DFT results

PBE0-D3(BJ)/SMD//B3LYP-D4 gives the aqueous oxidation of the Ge-Si bond of GeH(OH)2-SiH3 (a cluster model of SiGe) by H2O2 (3 further explicit waters, etchant at 1 mol/L, an alternative to the lowest path found, multistep oxidation) (remark: this method missed its lab check; rough, as a constrained structure stands in for a saddle; ωB97M-V's barriers for Ge and SiGe are far above those from measured etch rates) a ΔG‡(25 °C, largest rise from reactants or any earlier minimum) of 92.2 kJ mol⁻¹.
r2SCAN-D4/SMD//B3LYP-D4 predicts that HF-induced splitting of ScF2(H2O)-OSc(OH)2(H2O) (Sc2O3 model cluster) at its Sc–O bond with H3O⁺ as co-reactant under aqueous conditions (1 M pre-complexed etchant, +3 explicit H2O, new metal-ligand bond forms first) (remark: this method missed its lab check; the metal has fewer neighbors than in many solids, so may react far more easily than its film; the metal may hold too few waters; ωB97M-V's barriers on metals are below measured ones; forms with a further bridge, which can be much lower, were left out) has a ΔG‡(25 °C, largest rise from reactants or any earlier minimum) of 43.7 kJ mol⁻¹ and a log10 of the per-bond transition state theory rate in s⁻¹ at 25 °C with 1 M preformed etchant complex of 5.1.
ωB97M-V/SMD//B3LYP-D4 gives the oxidation of the Si-Si linkage in Si(SiH3)F2-SiH3 (a molecular model of silicon) in aqueous media with H2SO5 as the oxidant (3 further explicit waters, etchant at 1 mol/L, its parts already together, an alternative to the lowest path found, one-step oxidation) (remark: this method missed its lab check; a structure keeps a stray imaginary mode) a ΔG‡(25 °C, largest rise from reactants or any earlier minimum) of 101.0 kJ mol⁻¹.
PBE0-D3(BJ)/SMD//B3LYP-D4 predicts that the aqueous cleavage of the Si-Sn bond of Si(OH)3-SnH3 (a cluster model of SiGeSn) by water (3 further explicit waters, in pure water, an alternative to the lowest path found, associative path) (remark: this method missed its lab check) has a ΔG‡(25 °C, largest rise from reactants or any earlier minimum) of 59.8 kJ mol⁻¹.
ωB97M-V/SMD//B3LYP-D4 gives the aqueous cleavage of the Si-O bond of SiF3-OSiH3 (a cluster model of SiO2) by H2SO4 (3 further explicit waters, etchant at 1 mol/L, its parts already together, associative path) (remark: this method missed its lab check) a ΔG‡(25 °C, largest rise from reactants or any earlier minimum) of 65.6 kJ mol⁻¹ and a log10 of the per-bond transition state theory rate in s⁻¹ at 25 °C with 1 M preformed etchant complex of 1.3.
r2SCAN-D4/SMD//B3LYP-D4 predicts that the aqueous cleavage of the Si-O bond of SiF3-OAs(OH)2 (a cluster model of arsenic-doped oxide) by HF2⁻ (3 further explicit waters, etchant at 1 mol/L, an alternative to the lowest path found, associative path) (remark: this method missed its lab check) has a ΔG‡(25 °C, largest rise from reactants or any earlier minimum) of 23.3 kJ mol⁻¹.
r2SCAN-D4/SMD//B3LYP-D4 predicts that F⁻-induced Si–C bond scission in SiF3–CH3 (low-k SiCOH cluster model) in aqueous solution (1 further explicit water, etchant at 1 mol/L, associative path) (remark: this method missed its lab check; with so few waters the separated reactants lie too high, so the etchant seems too reactive) has a ΔG‡(25 °C, largest rise from reactants or any earlier minimum) of 115.3 kJ mol⁻¹ and a decadic logarithm of the Eyring–Polanyi rate per bond in s⁻¹ at 25 °C with etchant at 1 mol dm⁻³ of -7.4.
ωB97M-V/C-PCM//B3LYP-D4 predicts that the aqueous cleavage of the P-O bond of [P(O)(OH)2-OP(O)2(OH)]⁻ by water (+3 explicit H2O, pure H2O, direct, no adduct) (remark: this method missed its lab check) has a ΔG‡(25 °C, largest rise from reactants or any earlier minimum) of 130.4 kJ mol⁻¹ and a common logarithm of the transition-state theory (TST) rate per bond per second in pure water at 25 °C of -10.1.
LC-ωPBE-D3(BJ)/SMD//B3LYP-D4 predicts that H3PO4-induced splitting of Si(OH)3-OSiH3 (SiO2 model cluster) at its Si–O bond with H3O⁺ as co-reactant under aqueous conditions (microsolvated by 3 additional H2O, c(preassociated etchant) = 1 mol/L, associative path) (remark: this method missed its lab check; a lower path may exist) has a ΔG‡(25 °C, largest rise from reactants or any earlier minimum) of 63.8 kJ mol⁻¹ and a log10 of the per-bond transition state theory rate in s⁻¹ at 25 °C with 1 M preformed etchant complex of 1.6.
LC-ωPBE-D3(BJ)/SMD//B3LYP-D4 predicts that the scission of the Si-N bond of Si(NH2)2F-NHSiH3 (a Si3N4 model cluster) by OH⁻ in aqueous solution (1 further explicit water, etchant at 1 mol/L, associative path) (remark: this method missed its lab check; with so few waters the separated reactants lie too high, so the etchant seems too reactive; ωB97M-V's Si-N barriers are far below those from measured etch rates) has a ΔG‡(25 °C, largest rise from reactants or any earlier minimum) of 45.1 kJ mol⁻¹ and a decadic logarithm of the Eyring–Polanyi rate per bond in s⁻¹ at 25 °C with etchant at 1 mol dm⁻³ of 4.9.
r2SCAN-D4/SMD//B3LYP-D4 predicts that the cleavage of the Ge-H bond in Ge(GeH3)2F-H (Ge cluster model) by aqueous OH⁻ (plus 3 explicit H2O, etchant conc. 1 M, proceeding associatively) (remark: this method missed its lab check; rough, as its top isn't a saddle; ωB97M-V's barriers for Ge and SiGe are far above those from measured etch rates) has a ΔG‡(25 °C, largest rise from reactants or any earlier minimum) of 89.4 kJ mol⁻¹ and a decadic logarithm of the Eyring–Polanyi rate per bond in s⁻¹ at 25 °C with etchant at 1 mol dm⁻³ of -2.9.
ωB97M-V/C-PCM//B3LYP-D4 predicts that the rupture of the Si–F bond of the post-halogen-etch silicon model cluster Si(SiH3)3–F by NH3(aq) (plus 3 explicit H2O, etchant conc. 1 M, proceeding associatively) (remark: this method missed its lab check) has a ΔG‡(25 °C, largest rise from reactants or any earlier minimum) of 80.6 kJ mol⁻¹ and a decadic logarithm of the Eyring–Polanyi rate per bond in s⁻¹ at 25 °C with etchant at 1 mol dm⁻³ of -1.3.
ωB97M-V/C-PCM//B3LYP-D4 gives hydrolytic cleavage of the tin–oxygen bond of the SnO2 model compound Sn(OH)3-OSn(OH)3 by H2O in an aqueous medium (hydrolysis in pure water, 4 additional explicit water molecules) (remark: this method missed its lab check; the metal has fewer neighbors than in many solids, so may react far more easily than its film; the metal may hold too few waters; ωB97M-V's barriers on metals are below measured ones; forms with a further bridge, which can be much lower, were left out) a ΔG‡(25 °C, largest rise from reactants or any earlier minimum) of 44.4 kJ mol⁻¹ and a common logarithm of the transition-state theory (TST) rate per bond per second in pure water at 25 °C of 5.0.
r2SCAN-D4/SMD//B3LYP-D4 gives GeH(GeH3)2-H oxidation at the Ge-H bond (Ge cluster model, oxidant: H2O2, solvent: water) (oxidation by a one-step mechanism, 1 mol dm⁻³ etchant, 6 explicit water molecules added) (remark: this method missed its lab check; B3LYP-D4 and ωB97M-V disagree, so the saddle may be misplaced; ωB97M-V's barriers for Ge and SiGe are far above those from measured etch rates) a ΔG‡(25 °C, largest rise from reactants or any earlier minimum) of 89.0 kJ mol⁻¹ and a decadic logarithm of the Eyring–Polanyi rate per bond in s⁻¹ at 25 °C with etchant at 1 mol dm⁻³ of -2.8.
LC-ωPBE-D3(BJ)/SMD//B3LYP-D4 predicts that Si–O bond cleavage in SiF3-OB(OH)3⁻ (borosilicate glass cluster model) by HF in aqueous solution (plus 3 explicit H2O, etchant conc. 1 M, proceeding associatively) (remark: this method missed its lab check) has a ΔG‡(25 °C, largest rise from reactants or any earlier minimum) of 27.0 kJ mol⁻¹ and a decadic logarithm of the Eyring–Polanyi rate per bond in s⁻¹ at 25 °C with etchant at 1 mol dm⁻³ of 8.1.
r2SCAN-D4/SMD//B3LYP-D4 gives water attack on Ge(SiH3)F2–H (molecular model of SiGe) with Ge–H bond scission in the aqueous phase (3 additional explicit water molecules, pure water, associative mechanism) (remark: this method missed its lab check; ωB97M-V's barriers for Ge and SiGe are far above those from measured etch rates) a ΔG‡(25 °C, largest rise from reactants or any earlier minimum) of 88.9 kJ mol⁻¹ and a common logarithm of the transition-state theory (TST) rate per bond per second in pure water at 25 °C of -2.8.
DLPNO-CCSD(T)/CBS//B3LYP-D4 plus ωB97M-V/SMD solvation predicts that acidic Si–O hydrolysis (cluster: Si(OSiH3)2(OH)-OSiH3, model for: SiO2, etchant: aq. H3O⁺) (plus 3 explicit H2O, etchant conc. 1 M, proceeding associatively) (remark: this method missed its lab check; probably too high, as the hydronium must stay beside the bond) has a ΔG‡(25 °C, largest rise from reactants or any earlier minimum) of 97.1 kJ mol⁻¹ and a decadic logarithm of the Eyring–Polanyi rate per bond in s⁻¹ at 25 °C with etchant at 1 mol dm⁻³ of -4.2.
DLPNO-CCSD(T)/CBS//B3LYP-D4 plus ωB97M-V/SMD solvation predicts that the aqueous-phase scission of the Si-C linkage by OH⁻ in the Si(OSiH3)3-CH3 cluster representing an organosilicate low-κ dielectric (plus 3 explicit H2O, etchant conc. 1 M, proceeding associatively) (remark: this method missed its lab check; B3LYP-D4 and ωB97M-V disagree, so the saddle may be misplaced) has a ΔG‡(25 °C, largest rise from reactants or any earlier minimum) of 139.7 kJ mol⁻¹ and a decadic logarithm of the Eyring–Polanyi rate per bond in s⁻¹ at 25 °C with etchant at 1 mol dm⁻³ of -11.7.
r2SCAN-D4/SMD//B3LYP-D4 gives the aqueous oxidation of the Si-Ge bond of SiH2(OH)-Ge(SiH3)3 (a cluster model of SiGe) by peracetic acid (3 further explicit waters, etchant at 1 mol/L, an alternative to the lowest path found, one-step oxidation) (remark: this method missed its lab check; ωB97M-V's barriers for Ge and SiGe are far above those from measured etch rates) a ΔG‡(25 °C, largest rise from reactants or any earlier minimum) of 60.2 kJ mol⁻¹.
PBE0-D3(BJ)/SMD//B3LYP-D4 gives the aqueous oxidation of the Si-Si bond of SiH2(OH)-Si(OH)3 (a cluster model of silicon) by H2O2 (3 further explicit waters, etchant at 1 mol/L, an alternative to the lowest path found, multistep oxidation) (remark: this method missed its lab check) a ΔG‡(25 °C, largest rise from reactants or any earlier minimum) of 74.7 kJ mol⁻¹.
PBE0-D3(BJ)/SMD//B3LYP-D4 gives the aqueous oxidation of the Si-Si bond of SiF-Si at a corner of a ten-atom cage cut from silicon and capped with H, as on a (111) face (a cluster model of silicon) by H2O2 (stepwise oxidation mechanism, 3 additional explicit waters, etchant concentration 1 mol/L) (remark: this method missed its lab check) a ΔG‡(25 °C, largest rise from reactants or any earlier minimum) of 74.0 kJ mol⁻¹ and a decadic logarithm of the Eyring–Polanyi rate per bond in s⁻¹ at 25 °C with etchant at 1 mol dm⁻³ of -0.2.
ωB97M-V/C-PCM//B3LYP-D4 predicts that the aqueous oxidation of the Si-H bond of Si(SiH3)(CH3)(OH)-H (a cluster model of silicon with carbon) by H2O2 (+3 explicit H2O, 1 M etchant, 1-step oxidation, alternative to the lowest route found) (remark: this method missed its lab check; probably too high, as this functional overestimates saddles with a long O-O bond) has a ΔG‡(25 °C, largest rise from reactants or any earlier minimum) of 162.5 kJ mol⁻¹.
ωB97M-V/C-PCM//B3LYP-D4 gives the aqueous cleavage of the Ti-N bond of Ti(OH)3-NHTi(OH)3 (a cluster model of the oxidised surface of a nitride of Ti) by water (helped by NH3) (hydrolysis in 1 M etchant with 3 extra explicit solvent waters) (remark: this method missed its lab check; the metal has fewer neighbors than in many solids, so may react far more easily than its film; the metal may hold too few waters; ωB97M-V's barriers on metals are below measured ones; forms with a further bridge, which can be much lower, were left out) a ΔG‡(25 °C, largest rise from reactants or any earlier minimum) of 27.5 kJ mol⁻¹ and a decadic logarithm of the Eyring–Polanyi rate per bond in s⁻¹ at 25 °C with etchant at 1 mol dm⁻³ of 8.0.
ωB97M-V/C-PCM//B3LYP-D4 predicts that the aqueous cleavage of the B-O bond of B(OH)2-OH by H2O2 (keeping its O-O bond) (3 further explicit waters, etchant at 1 mol/L, associative path) (remark: this method missed its lab check) has a ΔG‡(25 °C, largest rise from reactants or any earlier minimum) of 65.0 kJ mol⁻¹ and a decadic logarithm of the Eyring–Polanyi rate per bond in s⁻¹ at 25 °C with etchant at 1 mol dm⁻³ of 1.4.
PBE0-D3(BJ)/SMD//B3LYP-D4 predicts that the Si-Si cleavage reaction between F⁻(aq) and the Si(OH)2F-SiH3 cluster model of silicon (3 extra explicit H2O, [etchant] = 1 M, associative alternative to the lowest pathway found) (remark: this method missed its lab check) has a ΔG‡(25 °C, largest rise from reactants or any earlier minimum) of 54.3 kJ mol⁻¹.
r2SCAN-D4/SMD//B3LYP-D4 predicts that the aqueous cleavage of the Si-N bond of Si(NH2)3-NHSiH3 (a cluster model of silicon nitride) by acetic acid (plus 3 explicit H2O, etchant conc. 1 M, proceeding associatively) (remark: this method missed its lab check; probably overstates the barrier, as another protonated group would leave first; ωB97M-V's Si-N barriers are far below those from measured etch rates) has a Gibbs energy of activation at 25 °C taken as the largest increase from the reactants or any preceding minimum on or off the reaction path of 89.1 kJ mol⁻¹ and a decadic logarithm of the Eyring–Polanyi rate per bond in s⁻¹ at 25 °C with etchant at 1 mol dm⁻³ of -2.8.
ωB97M-V/SMD//B3LYP-D4 predicts that the aqueous cleavage of the Ge-Ge bond of Ge(GeH3)3-GeH3 (a cluster model of germanium) by HF2⁻ (3 further explicit waters, etchant at 1 mol/L, direct path with no adduct) (remark: this method missed its lab check; ωB97M-V's barriers for Ge and SiGe are far above those from measured etch rates) has a ΔG‡(25 °C, largest rise from reactants or any earlier minimum) of 169.6 kJ mol⁻¹, a decadic logarithm of the Eyring–Polanyi rate per bond in s⁻¹ at 25 °C with etchant at 1 mol dm⁻³ of -16.9 and an Eyring log(k_2/M⁻¹ s⁻¹) per bond at 25 °C and infinite dilution of -16.9.
r2SCAN-D4/SMD//B3LYP-D4 gives the aqueous cleavage of the Si-O bond of Si(OSi(OH)3)(OH)2-OSi(OH)3 (a cluster model of SiO2) by HF (plus 3 explicit H2O, etchant conc. 1 M, proceeding associatively) (remark: this method missed its lab check) a ΔG‡(25 °C, largest rise from reactants or any earlier minimum) of 45.7 kJ mol⁻¹ and a decadic logarithm of the Eyring–Polanyi rate per bond in s⁻¹ at 25 °C with etchant at 1 mol dm⁻³ of 4.8.
PBE0-D3(BJ)/SMD//B3LYP-D4 predicts that H3PO4-induced splitting of Si(OH)2F-OSi(OH)3 (SiO2 model cluster) at its Si–O bond with H3O⁺ as co-reactant under aqueous conditions (microsolvated by 3 additional H2O, c(preassociated etchant) = 1 mol/L, competing associative path, not the lowest path found) (remark: this method missed its lab check) has a ΔG‡(25 °C, largest rise from reactants or any earlier minimum) of 58.6 kJ mol⁻¹.
r2SCAN-D4/SMD//B3LYP-D4 gives Si-N bond breaking by HF(aq) in SiBN modeled as a Si(NH2)3-NHBH2 cluster (plus 3 explicit H2O, etchant conc. 1 M, proceeding associatively) (remark: this method missed its lab check; probably overstates the barrier, as another protonated group would leave first; ωB97M-V's Si-N barriers are far below those from measured etch rates) a Gibbs energy of activation at 25 °C taken as the largest increase from the reactants or any preceding minimum on or off the reaction path of 86.8 kJ mol⁻¹ and a decadic logarithm of the Eyring–Polanyi rate per bond in s⁻¹ at 25 °C with etchant at 1 mol dm⁻³ of -2.4.
PBE0-D3(BJ)/SMD//B3LYP-D4 predicts that the aqueous cleavage of the Si-O bond of Si(OH)2F-OSiH3 (a cluster model of SiO2) by HF2⁻ with NH4⁺ (3 further explicit waters, etchant at 1 mol/L, its parts already together, associative path) (remark: this method missed its lab check) has a ΔG‡(25 °C, largest rise from reactants or any earlier minimum) of 43.9 kJ mol⁻¹ and a log10 of the per-bond transition state theory rate in s⁻¹ at 25 °C with 1 M preformed etchant complex of 5.1.
ωB97M-V/C-PCM//B3LYP-D4 gives the aqueous cleavage of the Si-N bond of Si(NHSiH3)2F-NHSiH3 (a cluster model of silicon nitride) by water (helped by H3PO4) (3 further explicit waters, etchant at 1 mol/L, associative path) (remark: this method missed its lab check; ωB97M-V's Si-N barriers are far below those from measured etch rates) a Gibbs energy of activation at 25 °C taken as the largest increase from the reactants or any preceding minimum on or off the reaction path of 66.4 kJ mol⁻¹ and a decadic logarithm of the Eyring–Polanyi rate per bond in s⁻¹ at 25 °C with etchant at 1 mol dm⁻³ of 1.2.